First-principles data

## HfVMn [Imma]
r2SCAN results
C$_{11}$: 250 GPa
C$_{12}$: 46.1 GPa
C$_{13}$: 44.1 GPa
C$_{22}$: 233 GPa
C$_{23}$: 83.4 GPa
C$_{33}$: 198 GPa

## SrIr$_2$B$_2$ [Fddd]
r2SCAN results
small-sphere absorption in water over the 400–700 nm range: 12 μm²/μm³
small-sphere absorption in water over the 700–1350 nm range: 6.2 μm²/μm³

## Li$_3$Cu$_2$F$_7$ [Cmc2$_1$]
r2SCAN results
spacing between the uppermost valence band and the next one of like spin: 0.00 eV

## BaZn$_3$Sn$_3$ [R$\bar{3}$m]
r2SCAN results
ρ × λ (worst axis): 85.5 ×10⁻¹⁶ Ω m²

## Ba$_3$FeO$_5$ [Fmmm]
r2SCAN results
θ$_{CW}$: -8.3 K

## CaAu$_5$Zn [I$\bar{4}$m2]
r2SCAN results
number of electrons in occupied 5d states per Au atom: 9.8
gold 5d band centre (filled states only, Fermi level at zero): -4.60 eV
number of electrons in occupied 3d states per Zn atom: 10
zinc 3d band centre (filled states only, Fermi level at zero): -7.56 eV

## Co$_3$Ni$_{13}$ [Amm2]
r2SCAN results
log-log slope of magnetic moment versus volume: 0.66
bulk modulus: 219 GPa

## EuZnSi [P6$_3$/mmc]
r2SCAN results
position of the reflectivity dip: 420 nm
reflectance R(λ$_{dip}$): 33 %

## Fr2Cu2Cl5 [Imma]
r²SCAN+rVV10 results
mean Fr Bader volume: 38.2 Å3
mean Cu Bader volume: 14.4 Å3
mean Cl Bader volume: 28.7 Å3

## C$_4$H$_{12}$N$_2$O$_{10}$P$_2$V$_2$ [P2$_1$/c]
r²SCAN+U+rVV10 results
Pugh's ratio B/G: 2.25
longitudinal acoustic velocity: 5.69 km/s
speed of sound (transverse waves): 3.00 km/s
Debye-averaged speed of sound: 3.36 km/s
θ$_{Debye}$: 483 K
κ$_L$,min: 1.5 W/mK

## Mn$_2$WAl [Fm$\bar{3}$m]
r2SCAN results
saturation magnetic polarisation J$_s$: 1.05 T
spin polarization at the Fermi level: 4 %

## ScHf$_2$Ni$_3$ [P4/mmm]
r2SCAN results
bare conduction-electron plasma energy E$_p$: 4.81 eV
lowest bare plasma energy over all polarisations: 3.05 eV
ħω of the lowest plasmon: 14.11 eV
total solar absorptance of an opaque surface: 43 %
VLT (10 nm film): 37 %
width of the hyperbolic frequency range: 0.00 eV

## Rb$_2$La$_2$NpS$_6$ [C2/m]
r²SCAN+rVV10 results
electron band mass: 5.10 m0

## CsErTa$_6$Cl$_{18}$ [P$\bar{3}$1c]
r²SCAN+rVV10 results
electric field gradient V$_{zz}$ at Cs: 3.77 ×10²¹ V/m²
Cs quadrupolar asymmetry parameter η$_Q$: 0.00
modulus of the cesium nuclear quadrupole coupling e²Qq/h: 0.313 MHz
highest nuclear quadrupole resonance frequency of cesium: 0.067 MHz
electric field gradient V$_{zz}$ at Ta: -9.55 ×10²¹ V/m²
Ta quadrupolar asymmetry parameter η$_Q$: 0.15

## MnHfF$_6$ [C2/m]
r²SCAN+U+rVV10 results
saturation magnetic polarisation J$_s$: 0.53 T

## Zr$_2$Ru$_3$Sb$_2$ [R3m]
r2SCAN results
effective hole mass parallel to the ab plane: 0.42 m0
effective hole mass along the crystallographic c axis: 0.48 m0